compound  symmetry  system  functional  remark  result
tetragonal Fe2AlB2 (101)  P4/mbm, no. 127  d_slab = 8.8 Å  HISS  -  DOS near E_F (about ±0.2 eV) 0.131 states/eV per atom; near-E_F spin polarization 38.91 %; largest local magnetic moment (spin contribution) 2.481 Bohr magnetons
Y3Cu2In3  P-62m  -  HSE06  -  DOS near E_F (about ±0.2 eV) 0.465 states/eV per atom
Pd5Sn2  Ibam  (010) surface, 12.5 Å film  HISS  doubtful  DOS near E_F (about ±0.2 eV) 0.350 states/eV per atom
tetragonal FePt4 (110)  I4/m, no. 87  d_slab = 8.7 Å  PBEsol  -  DOS near E_F (about ±0.2 eV) 1.327 states/eV per atom; near-E_F spin polarization -8.03 %; largest local magnetic moment (spin contribution) 3.165 Bohr magnetons
SrCa4Mg  -  (110) film, slab thickness of about 8 Å, indexed in the ordered cell, Ca atoms nearest the surface replaced with La  PBEsol  -  DOS near E_F (about ±0.2 eV) 1.535 states/eV per atom
Sc3Se  I-4  (110) surface, 7.8 Å film  PBEsol  -  DOS near E_F (about ±0.2 eV) 1.358 states/eV per atom
orthorhombic La3Ni (100)  Pnma, no. 62  d_slab = 7.0 Å  PBEsol  -  DOS near E_F (about ±0.2 eV) 1.214 states/eV per atom
tetragonal ScHf4Zn5 (110)  P4/mmm, no. 123  d_slab = 9.2 Å  r2SCAN  -  DOS near E_F (about ±0.2 eV) 0.798 states/eV per atom
Mg3Zr4  -  (101) film, ~9 Å slab cut parallel to {771} of the cubic parent structure, with Cd occupying the outermost Mg sites  r2SCAN  -  DOS near E_F (about ±0.2 eV) 1.012 states/eV per atom
PdIn  -  (001) film, about 10 Å thick, with Cd for the outermost In  HSE06  -  DOS near E_F (about ±0.2 eV) 0.281 states/eV per atom
monoclinic MoVSeTe3  C2/m, no. 12  sheet, N = 3 layers  HSE06  -  DOS near E_F (about ±0.2 eV) 0.400 states/eV per atom
hexagonal Ca2Cu3Zn (10-10)  P63/mmc, no. 194  d_slab = 13.8 Å  PBEsol  -  DOS near E_F (about ±0.2 eV) 0.557 states/eV per atom
Y3Co2  P-3m1  -  LDA  -  DOS near E_F (about ±0.2 eV) 0.648 states/eV per atom
orthorhombic Au6Ag5Ge (001)  Immm, no. 71  d_slab = 6.1 Å  HSE06  -  DOS near E_F (about ±0.2 eV) 0.269 states/eV per atom
monoclinic Co2Hf3Ge4 (010)  C2/m, no. 12  d_slab = 4.0 Å  r2SCAN  -  DOS near E_F (about ±0.2 eV) 0.650 states/eV per atom
TaPd2  Immm  (100) surface, 7.1 Å film  r²SCAN+SOC  -  DOS near E_F (about ±0.2 eV) 0.756 states/eV per atom
Mg4Rh3Cu  I4/mmm  (100) surface, 6.6 Å film  HISS  -  DOS near E_F (about ±0.2 eV) 0.317 states/eV per atom
Hf3RhAu2Al3  P-62m  -  MS-B86bl  -  DOS near E_F (about ±0.2 eV) 0.481 states/eV per atom
hexagonal ScCoGe (10-10)  P-62m, no. 189  d_slab = 5.5 Å  PBEsol  -  DOS near E_F (about ±0.2 eV) 0.956 states/eV per atom; near-E_F spin polarization -12.93 %; largest local magnetic moment (spin contribution) 0.749 Bohr magnetons
rhombohedral RaRhF6  R-3m, no. 166  -  PBEsol  -  DOS near E_F (about ±0.2 eV) 0.906 states/eV per atom; near-E_F spin polarization -97.62 %; G_H 20.24 GPa; modulus of elasticity (Hill average) 53.73 GPa; C11 82.12 GPa; C12 38.54 GPa
tetragonal ordered TiIn0.5Ga0.5 (110)  P4/mmm, no. 123  d_slab = 4.1 Å  PBEsol  -  DOS near E_F (about ±0.2 eV) 2.295 states/eV per atom
V11Fe  Immm  (001) surface, 6.2 Å film  HSE06  -  DOS near E_F (about ±0.2 eV) 0.951 states/eV per atom
orthorhombic Ir5RhAl6 (010)  Cmmm, no. 65  d_slab = 19.0 Å  r²SCAN+SOC  -  DOS near E_F (about ±0.2 eV) 0.241 states/eV per atom
monoclinic Nb4Ru5Co (110)  C2/m, no. 12  d_slab = 11.9 Å  LDA  -  DOS near E_F (about ±0.2 eV) 0.835 states/eV per atom
BaSrCuGe  -  (11-20) film, slab thickness of about 9 Å, indexed in the ordered cell, Ba atoms nearest the surface replaced with La  HSE06  -  DOS near E_F (about ±0.2 eV) 0.302 states/eV per atom; near-E_F spin polarization 63.11 %; largest local magnetic moment (spin contribution) 0.119 Bohr magnetons
HfTa2MoC4  C2/m  -  HSE06  -  DOS near E_F (about ±0.2 eV) 0.295 states/eV per atom
monoclinic Pt2AuZn6 (010)  C2/m, no. 12  d_slab = 7.6 Å  HSE12s  -  DOS near E_F (about ±0.2 eV) 0.251 states/eV per atom
TiTa2W8  -  (001) film, film thickness ~14 Å, plane indexed on the ordered lattice  HSE06  -  DOS near E_F (about ±0.2 eV) 0.534 states/eV per atom
Nb2Co7  -  (001) film, around 12 Å in thickness  r2SCAN  doubtful  DOS near E_F (about ±0.2 eV) 1.091 states/eV per atom; near-E_F spin polarization -41.96 %; largest local magnetic moment (spin contribution) 1.752 Bohr magnetons
tetragonal FePtNi2 (100)  I4/mmm, no. 139  d_slab = 7.3 Å  BEEF-vdW  -  DOS near E_F (about ±0.2 eV) 1.051 states/eV per atom; near-E_F spin polarization -67.31 %; largest local magnetic moment (spin contribution) 3.083 Bohr magnetons
Pd2AsTe  -  (11-20) film, thickness ~8 Å, Se replacing the outermost Te atoms  TM  doubtful  DOS near E_F (about ±0.2 eV) 0.437 states/eV per atom
tetragonal Sc8InS4 (101)  I4/m, no. 87  d_slab = 6.9 Å  MVS  -  DOS near E_F (about ±0.2 eV) 0.736 states/eV per atom